Within transition-state theory on HSE06-D3(BJ)//r2SCAN+rVV10 (no better than guessing on published processes), the initial uptake of tris(acetylacetonato)ruthenium with no inhibitor on amorphous MoO3 with 4.1 OH per nm² (a model of molybdenum's native oxide) versus amorphous Si3N4 with 4.3 NH2 and 4.3 NH per nm² (gas-phase precursor at a pressure of 10 Pa) (remark: r2SCAN+rVV10 missed its lab check on sticking probabilities; first steps on ideal surfaces, not a film's selectivity; one patch of a glass that a learned potential made; the limits are for a further step that takes 1 s or no time; the slab has a lower form; this approach missed its lab check on selectivity; uptake on oxidised Mo is rough) is found to have a lower limit of log10 of the uptake rate on oxidized Mo over that on Si₃N₄ at 250 °C of 6.7 and an upper bound on log10(rox-Mo/r_Si₃N₄) at 250 °C of 11.9.